CaMg8Rh4 in I4/mmm
functional: PBEsol
elastic constant C44: 24.79 GPa
Poisson's ratio (Voigt–Reuss–Hill average): 0.306

Au2Cu3In in P-62m
functional: PET-OMat-S (machine-learned potential)
elastic constant C44: 35.93 GPa
Poisson's ratio (Voigt–Reuss–Hill average): 0.396
speed of sound (longitudinal, polycrystalline): 3.595 km s⁻¹
transverse acoustic velocity v_T in polycrystalline form: 1.495 km s⁻¹
θ_D from the mean sound velocity: 200.6 K

Be2SnSiSb4 in I-4
functional: PET-MAD-S 1.6 (machine-learned potential)
elastic constant C44: 44.20 GPa
maximum phonon frequency at Γ (simulation cell): 512.4 cm-1
Poisson's ratio (Voigt–Reuss–Hill average): 0.241
speed of sound (longitudinal, polycrystalline): 4.455 km s⁻¹
transverse acoustic velocity v_T in polycrystalline form: 2.603 km s⁻¹
θ_D from the mean sound velocity: 289.3 K

Pb4CdTe5 in C2/m
functional: MACE-MPA-0 (machine-learned potential)
elastic constant C44: 19.43 GPa
Poisson's ratio (Voigt–Reuss–Hill average): 0.331
speed of sound (longitudinal, polycrystalline): 2.781 km s⁻¹
transverse acoustic velocity v_T in polycrystalline form: 1.397 km s⁻¹
θ_D from the mean sound velocity: 144.0 K

Ba2Zn7Al in P-4m2
functional: PET-MAD-S 1.6 (machine-learned potential)
elastic constant C44: 30.40 GPa
Poisson's ratio (Voigt–Reuss–Hill average): 0.303

ordered TiTa0.5Nb0.5C2 in P4mm
functional: MACE-MPA-0 (machine-learned potential)
elastic constant C44: 178.4 GPa
Poisson's ratio (Voigt–Reuss–Hill average): 0.225
speed of sound (longitudinal, polycrystalline): 8.499 km s⁻¹
transverse acoustic velocity v_T in polycrystalline form: 5.061 km s⁻¹
θ_D from the mean sound velocity: 755.5 K

TiMoN in P4/nmm
functional: MACE-MPA-0 (machine-learned potential)
elastic constant C44: 74.79 GPa
Poisson's ratio (Voigt–Reuss–Hill average): 0.328
speed of sound (longitudinal, polycrystalline): 6.779 km s⁻¹
transverse acoustic velocity v_T in polycrystalline form: 3.426 km s⁻¹
θ_D from the mean sound velocity: 504.5 K

TiGaAl in I41/amd
functional: PET-OMat-S (machine-learned potential)
elastic constant C44: 73.95 GPa
Poisson's ratio (Voigt–Reuss–Hill average): 0.224
speed of sound (longitudinal, polycrystalline): 6.227 km s⁻¹
transverse acoustic velocity v_T in polycrystalline form: 3.714 km s⁻¹
θ_D from the mean sound velocity: 486.7 K

Ag9Cu in P4/mmm
functional: EAM (force field)
elastic constant C44: 48.69 GPa
Poisson's ratio (Voigt–Reuss–Hill average): 0.366
speed of sound (longitudinal, polycrystalline): 3.825 km s⁻¹
transverse acoustic velocity v_T in polycrystalline form: 1.756 km s⁻¹
θ_D from the mean sound velocity: 231.1 K

Ta2Cr2O11 in R-3m
functional: PET-OMat-S+D3(BJ) (machine-learned potential)
elastic constant C44: 32.97 GPa
Poisson's ratio (Voigt–Reuss–Hill average): 0.174

potassium trifluorostannate(II) in R-3
functional: SevenNet-0 (machine-learned potential)
elastic constant C44: 8.19 GPa
Poisson's ratio (Voigt–Reuss–Hill average): 0.267
speed of sound (longitudinal, polycrystalline): 2.524 km s⁻¹
transverse acoustic velocity v_T in polycrystalline form: 1.423 km s⁻¹
θ_D from the mean sound velocity: 175.5 K

Pt2Pd7 in P-31m
functional: MACE-MPA-0 (machine-learned potential)
elastic constant C44: 44.64 GPa
Poisson's ratio (Voigt–Reuss–Hill average): 0.358
speed of sound (longitudinal, polycrystalline): 4.215 km s⁻¹
transverse acoustic velocity v_T in polycrystalline form: 1.984 km s⁻¹
θ_D from the mean sound velocity: 266.8 K

Pb7Ga2 in P-31m
functional: PET-MAD-S 1.6 (machine-learned potential)
elastic constant C44: 5.24 GPa
maximum phonon frequency at Γ (simulation cell): 91.76 cm-1
Poisson's ratio (Voigt–Reuss–Hill average): 0.447
speed of sound (longitudinal, polycrystalline): 2.222 km s⁻¹
transverse acoustic velocity v_T in polycrystalline form: 0.689 km s⁻¹
θ_D from the mean sound velocity: 75.95 K

La6InSn2 in P-62m
functional: PET-OMat-S (machine-learned potential)
elastic constant C44: 20.35 GPa
Poisson's ratio (Voigt–Reuss–Hill average): 0.359
speed of sound (longitudinal, polycrystalline): 2.874 km s⁻¹
transverse acoustic velocity v_T in polycrystalline form: 1.349 km s⁻¹
θ_D from the mean sound velocity: 139.6 K

Sc2CrH6 in Fm-3m
functional: PBEsol
elastic constant C44: 63.06 GPa
Poisson's ratio (Voigt–Reuss–Hill average): 0.210
speed of sound (longitudinal, polycrystalline): 7.796 km s⁻¹
transverse acoustic velocity v_T in polycrystalline form: 4.721 km s⁻¹
θ_D from the mean sound velocity: 791.2 K

La2PTe in R3m
functional: PET-OMat-S (machine-learned potential)
elastic constant C44: 41.74 GPa
Poisson's ratio (Voigt–Reuss–Hill average): 0.271
speed of sound (longitudinal, polycrystalline): 4.175 km s⁻¹
transverse acoustic velocity v_T in polycrystalline form: 2.342 km s⁻¹
θ_D from the mean sound velocity: 247.4 K